DFT results

The reaction O-TaCl4* + H2O → O-TaCl3(OH)* + HCl (co-reactant's ligand exchange; following O-H* + TaCl5 → O-TaCl4* + HCl; the grafted Ta is bonded to two O of the surface) on hydroxylated monoclinic HfO2(-111), with 2.3 terminal OH and 2.3 bridging OH per nm² (1.31 nm² cell) was studied in r2SCAN+rVV10 (remark: the reference surface relaxed to a lower form; the surface rearranged as it relaxed), where its product bond length r(Ta–O) for the newly formed bond equals 2.00 Å and its product bond length r(H–O) for the newly formed bond equals 0.96 Å.
Within rev-vdW-DF2, N2H4 adsorbed on Mo(321) precovered with 2.4 (Cp) per nm² (1.67 nm² cell) (remark: this method missed its lab check on clean surfaces; the layer has a lower arrangement that the search missed; the clean surface's cell may differ in width) is found to have an adsorption energy penalty vs. the clean surface (positive = weaker binding) of 0.38 eV.
Within optB88-vdW//rev-vdW-DF2, the Langmuir–Hinshelwood step RhCl(PF3)2* + BH2* → Rh(PF3)2* + BH2Cl* on Rh(100) (remark: this method puts whole depositions too far uphill; a bond is so stretched that an adsorbate may be little more than its pieces; a ligand is bound by another atom than usual) is found to have an energy change of the surface reaction, each species adsorbed on its own of 0.73 eV.
A Ga atom (bonded to 1 H at 1.75 Å and 3 O at 1.79 to 1.83 Å; bonded to the added H; 0.5 Å into the β-Ga2O3 from the interface) at an O vacancy with added 2 H (charge +2; 2.4 Å into the β-Ga2O3 from the interface) in a stack of amorphous Al2O3 on (-201) β-Ga2O3 was studied in HSE06 ΔSCF (remark: atoms' shifts narrowly missed their lab check; one small model of the interface; the glass has partly ordered), where its total Ga 2p core-level shift referenced to the mean line of defect-free β-Ga2O3 equals 0.84 eV.
Rh substituting for N in titanium(III) nitride (TiN) (Fm-3m, cubic) (chemical potentials bounded by the elemental phases or spontaneous vacancy formation, competing compounds not considered) was studied in PBEsol on r2SCAN geometries (remark: not checked against measurements), where its dissolution energy of Rh from bulk Rh (Ti-rich) equals 4.24 eV and its dissolution energy of Rh from bulk Rh (N-rich) equals 6.77 eV.
Within HSE06, Hf on Al's site next to a vacancy of N in wurtzite AlN (P63mc) (charge +1, spin 1/2, about Cs symmetry, nucleus: N with 4 Al at 1.86 to 1.91 Å, 4.23 Å from the atom with the most spin, mean of 2 alike) is found to have an integrated p spin density inside the atomic PAW sphere of 0.004 electrons.
The reaction La-O-H* + GaMe3 → La-O-GaMe2* + CH4 (next cycle's ligand exchange; following O-H* + LaCp3 → O-La(C5H5)2* + CpH and then O-La(C5H5)2* + H2O → O-La(C5H5)(OH)* + CpH and then O-La(C5H5)(OH)* + H2O → O-La(OH)2* + CpH; the grafted La is bonded to two O and two OH of the surface) on low-cristobalite SiO2(101) carrying 4.9 single (Q³) SiOH groups per 100 Å² (simulation cell of area 1.63 nm²) was studied in HSE06-D3(BJ)//r2SCAN+rVV10 (remark: not checked against measurements; the starting surface has a lower form), where its E_ads before reaction (negative = bound) equals -1.31 eV, its reaction energy from separated reactants to separated products equals -1.13 eV, its reaction energy at the best site found, after byproduct desorption and relative to the separated reactants equals -1.27 eV, its reaction energy ΔE from non-interacting reactants to adsorbed products, desorption not included equals -1.24 eV and its energy required to desorb the gaseous product equals 0.11 eV.
Within r2SCAN with semicore states, a Zn atom (bonded to 4 O at 1.94 to 2.01 Å) (the lower in coupling of 2 such) in In-Zn-O in the amorphous phase (In:Zn at. ratio 1:5) (no defects, quench #6) (remark: such values missed their lab check; a learned potential made the glass; the sign means little, as η is near 1) is found to have a QCC C_Q for Zn-67 of 13.0 MHz.
an excess chlorine atom in a-W2N (in one cell, at the highest saddle of the easiest endless path, with nearby atoms W 2.40, W 2.47, W 2.49, N 2.57, W 2.57, N 2.62, N 2.66, W 2.71, W 2.95 Å away) was studied in r²SCAN (remark: a learned potential made the glass), where its q_Bader(Cl) equals -0.73 e, its estimated chlorine partial volume v_Cl equals 27.2 Å³ and its Δr_max over all host atoms (found for N) equals 1.28 Å.
IrCl3(ads) → IrCl2(ads) + Cl(ads) on Ir(111) at a CO precoverage of 7.8 nm⁻² (A = 1.03 nm²) was studied in harmonic transition-state theory on optB88-vdW//rev-vdW-DF2 (remark: the same calculation in rev-vdW-DF2 missed its lab check on clean surfaces' barriers; the layer rearranges into a higher form than its reference, and a lower one may exist; may be too fast, as any rise to the separated fragments isn't counted), where its log10 of the rate constant of the forward reaction in s⁻¹ at 200 °C equals 7.1, its log10 of the rate constant of the forward reaction in s⁻¹ at 300 °C equals 8.0, its log10 of the rate constant of the forward reaction in s⁻¹ at 400 °C equals 8.7 and its common logarithm of the reaction probability per surface collision from the gas phase at 300 °C, layer blocking not included equals 0.0.
Within r2SCAN ΔSCF, an O atom (neighbours Ga at 1.91 Å (which has 4 O), Zn at 2.00 Å (4 O), Zn at 2.00 Å (4 O), Zn at 2.04 Å (4 O)) in Ga-Zn-O in the amorphous phase (Ga:Zn at. ratio 1:2) (no defects, quench #5) (remark: not checked against measurements; a learned potential made the glass) is found to have a ΔBE(O 1s) relative to the O mean in the defect-free film of 0.33 eV.
N2H4 adsorbed on Ru(0001) precovered with 1.9 (MeCp) per nm² (1.59 nm² cell) was studied in rev-vdW-DF2 (remark: this method missed its lab check on clean surfaces), where its ΔE_ads (negative for stable adsorption) equals -1.13 eV.